At the vdW-DF2 level, scheelite-type BaMoO4 (I41/a) (-1.5% uniaxial deformation along [100]) shows a calculated band-gap energy of 4.06 eV. In the lab, unstrained BaMoO4 (scheelite, I41/a) shows an optical gap of 4.47 eV (powder, ball-milled 30 min at 850 rpm, crystallite size 27 nm, UV-Vis absorption).